First-principles data

gaseous Ag(allyl) | PBE0-D3(BJ) | r_min(Ag–C), centre to ligand 2.126 Å | longest center-to-ligand Ag-C distance 3.891 Å | intrinsic atomic orbital partial charge on the central silver 0.30 e | Bader charge of the central Ag atom 0.21 e